Calculated properties

compound, space group, functional, net magnetic moment μ [μ_B/atom]
Cs3IBr, "P21/m, monoclinic", r2SCAN+rVV10, 0.06
Na3Tl3PuBr8, R-3m, r2SCAN+U, 0.00
BaLaCr2O8, "C2, monoclinic", r2SCAN+U, 0.08
Sr2YbCu2O4Cl2, I4/mmm, r2SCAN, 0.00